Q: What does WC give for Cd<sub>4</sub>MgS<sub>4</sub>Te [Imm2]?
A: The formation energy from the elements is -0.73 eV atom⁻¹.

Task: estimate the LDA result for intermetallic TaRuCo [P6<sub>3</sub>/mmc].
Answer: formation energy from the elements -0.33 eV atom⁻¹

Q: What does GGA-PBEsol give for intermetallic Cu<sub>2</sub>CoAl<sub>3</sub> [P4/mmm]?
A: The density of states within about 0.2 eV of the Fermi energy is 0.336 states/eV per atom, the near-E<sub>F</sub> spin polarization is -16.70 % and the maximum local spin moment is 0.474 μ_B.

Q: What does r²SCAN give for Hg<sub>3</sub>AsI<sub>3</sub> [Pm]?
A: The hole effective mass m<sub>h</sub>* harmonically averaged over directions is 0.111 m₀, the Hill shear modulus is 5.09 GPa, the VRH-averaged elastic modulus E is 13.68 GPa, the Voigt-Reuss-Hill Poisson ratio ν<sub>VRH</sub> is 0.345 and the longitudinal wave velocity of the polycrystalline aggregate is 1.795 km/s.

Q: What does RPA@r2SCAN give for lead zirconium sulfide (PbZrS<sub>3</sub>) [Pm-3m]?
A: The formation energy from the elements is -1.13 eV atom⁻¹.

Task: estimate the MS2 result for CdHgSeTe [P3m1].
Answer: calculated band gap 0.00 eV

Task: estimate the LDA result for vanadium boride (VB<sub>3</sub>) [R-3m].
Answer: density of states within about 0.2 eV of the Fermi energy 0.170 states/eV per atom

Task: estimate the GGA-PBEsol result for PdCu2Al [P4/mmm].
Answer: bulk modulus B<sub>0</sub> 165 GPa

Task: estimate the GGA-PBEsol result for Ga3BN2P2 [Pm].
Answer: theoretical density 4.572 g/cm³, average nearest-neighbor distance 1.953 Å, lattice constant a 4.803 Å, lattice parameter b 2.695 Å, lattice parameter c 8.712 Å and β angle of the conventional unit cell 93.39 deg

Task: estimate the LDA result for Sc4PdCu2Ga [R-3m] (remark: doubtful: it includes the strain energy of another functional's geometry).
Answer: formation energy from the elements -0.53 eV atom⁻¹

Q: What does GGA-PBEsol give for Sc<sub>6</sub>Mn<sub>3</sub>AlGa<sub>2</sub>C<sub>3</sub> [C2/m] (-0.8% uniaxial strain along [100])?
A: The density of states within about 0.4 eV of the Fermi energy is 0.449 states/eV per atom, the strain-induced change in total energy is 0.610 meV per atom and the applied uniaxial stress (σ > 0 for tension) is -1.610 GPa.

Task: estimate the PET-OMat-S+D3(BJ) (machine-learned potential) result for Zr<sub>2</sub>Sn<sub>2</sub>S<sub>5</sub>Se<sub>3</sub> [P3m1].
Answer: Hill shear modulus 20.71 GPa, VRH-averaged elastic modulus E 52.89 GPa, stiffness matrix element C11 124.5 GPa, stiffness matrix element C12 36.25 GPa, stiffness matrix element C13 15.14 GPa and stiffness matrix element C33 38.46 GPa

Task: estimate the MACE-MPA-0 (machine-learned potential) result for NiCuF6 [R-3].
Answer: Hill shear modulus 38.03 GPa, VRH-averaged elastic modulus E 83.41 GPa, stiffness matrix element C11 75.13 GPa, stiffness matrix element C12 -7.74 GPa, stiffness matrix element C13 23.98 GPa and stiffness matrix element C33 96.76 GPa

Q: What does HSE give for neodymium aluminum silicide (NdAlSi<sub>2</sub>) [P-3m1] (+1.6% biaxial strain in the (0001) plane)?
A: The mean atomic volume is 21.0 A^3/atom.

Task: estimate the GGA-PBEsol result for hafnium molybdenum carbide (Hf<sub>3</sub>MoC<sub>4</sub>) [I4/mmm].
Answer: stiffness matrix element C33 590.2 GPa, stiffness matrix element C44 172.4 GPa, Voigt-Reuss-Hill Poisson ratio ν<sub>VRH</sub> 0.205, longitudinal wave velocity of the polycrystalline aggregate 6.676 km/s, shear sound speed (polycrystalline) 4.066 km/s and Debye characteristic temperature from elastic data 590.6 K

Task: estimate the r²SCAN result for Cs2InBiI6 [#146] (on the lattice of Rb2InBiI6).
Answer: calculated direct band gap 0.695 eV